| Crystal | Space group | Functional | Remark | Electron effective mass m* [mₑ] |
|---|---|---|---|---|
| Bi1 Cs1 Li4 Rb1 Sb1 | Pmm2, #25 | PBEsol | - | 0.17 |
| Ba1 N2 Zr1 | I-42d, #122 | PBEsol | doubtful | 0.40 |